Computed values

formula, system, method, remark, ¹⁷O QCC (C_Q) [MHz]
amorphous In-Ga-Zn-O (In:Ga:Zn = 2:1:1), "O atom (bonded to 3 In at 2.02 to 2.11 Å), defect-free, melt-quenched sample 7", LAK on r²SCAN geometries, such values missed their lab check; a learned potential made the glass, 4.64
amorphous InGaZnO4 generated with a cooling rate of 270 K/ps, "O atom (bonded to 1 Ga and 2 Zn; 3.19 Å from the defect) at an O vacancy (charge 0; the missing O was bonded to 2 In and 2 Zn; nearest metals In at 1.4 Å, Zn at 2.0 Å, Zn at 2.0 Å, Zn at 3.3 Å and Ga at 3.3 Å)", HSE06 on r²SCAN geometries, such values missed their lab check; a learned potential made the glass; the structure isn't a minimum in HSE06; includes a lasting rearrangement of the glass, 5.85